First-principles data

Within SevenNet-0 (machine-learned potential), NiTaSi in C2/m is found to have a Voigt–Reuss–Hill shear modulus of 45.22 GPa, an E_Hill of 126.2 GPa, a Voigt-Reuss-Hill Poisson ratio ν_VRH of 0.396, a longitudinal sound velocity v_l (polycrystalline) of 4.931 km s⁻¹, an aggregate shear-wave velocity V_S of 2.047 km s⁻¹ and a Debye temperature derived from elastic moduli of 287.9 K.
Tl3CO3F in P63/m was studied in SevenNet-0 (machine-learned potential), where its Voigt–Reuss–Hill shear modulus equals 6.75 GPa, its E_Hill equals 17.93 GPa, its second-order elastic constant C11 equals 37.51 GPa, its second-order elastic constant C12 equals 12.78 GPa, its second-order elastic constant C13 equals 8.85 GPa and its second-order elastic constant C33 equals 25.07 GPa.
AlAgZr in P6̄m2 was studied in PET-OMAD-S (machine-learned potential), where its Voigt–Reuss–Hill shear modulus equals 45.39 GPa, its E_Hill equals 118.9 GPa, its second-order elastic constant C11 equals 190.2 GPa, its second-order elastic constant C12 equals 72.00 GPa, its second-order elastic constant C13 equals 86.02 GPa and its second-order elastic constant C33 equals 105.5 GPa.
Within PET-OMAD-S (machine-learned potential), Ca2PdPtH8 in C2/m (remark: doubtful: it relaxed to a cell whose proportions differ from the given one's by over 8%) is found to have a Voigt–Reuss–Hill shear modulus of 16.11 GPa, an E_Hill of 43.07 GPa, a highest Gamma-point phonon wavenumber of the calculated cell of 2093 1/cm, an E_mix (ref. CaPtH₄ and CaPdH₄, both Immm) of 0.764 meV atom⁻¹, a Voigt-Reuss-Hill Poisson ratio ν_VRH of 0.337 and a longitudinal sound velocity v_l (polycrystalline) of 3.549 km s⁻¹.
Within PET-MAD-S 1.6 (machine-learned potential), MgCdHgZnTe4 in Pm is found to have a Voigt–Reuss–Hill shear modulus of 15.10 GPa, an E_Hill of 40.24 GPa, a highest Gamma-point phonon wavenumber of the calculated cell of 254.8 1/cm, an E_mix (ref. MgCd₂ZnTe₄ and MgHg₂ZnTe₄, both Pmm2) of 0.321 meV atom⁻¹, a Voigt-Reuss-Hill Poisson ratio ν_VRH of 0.332 and a longitudinal sound velocity v_l (polycrystalline) of 3.240 km s⁻¹.
Within PET-OMAD-S (machine-learned potential), Cd₄ZnBeTe₆ in Cm is found to have a Voigt–Reuss–Hill shear modulus of 16.96 GPa, an E_Hill of 45.07 GPa, a Voigt-Reuss-Hill Poisson ratio ν_VRH of 0.329, a longitudinal sound velocity v_l (polycrystalline) of 3.384 km s⁻¹, an aggregate shear-wave velocity V_S of 1.710 km s⁻¹ and a Debye temperature derived from elastic moduli of 182.1 K.
Within PET-MAD-S 1.6 (machine-learned potential), Sr3Hf3Sb2P4 in P-1 is found to have a Voigt–Reuss–Hill shear modulus of 46.68 GPa, an E_Hill of 114.3 GPa, a Voigt-Reuss-Hill Poisson ratio ν_VRH of 0.225, a longitudinal sound velocity v_l (polycrystalline) of 4.511 km s⁻¹, an aggregate shear-wave velocity V_S of 2.688 km s⁻¹ and a Debye temperature derived from elastic moduli of 303.1 K.
Within EAM (force field), AlNiZr in P6₃/mmc is found to have a Voigt–Reuss–Hill shear modulus of 20.86 GPa, an E_Hill of 59.08 GPa, a second-order elastic constant C11 of 144.5 GPa, a second-order elastic constant C12 of 125.2 GPa, a second-order elastic constant C13 of 66.38 GPa and a second-order elastic constant C33 of 254.7 GPa.